PET-MAD-S 1.6+D3(BJ) (machine-learned potential) run on Lu2CCl2 (R-3m), P = 2 GPa finished: volume per atom = 19.1 A^3/atom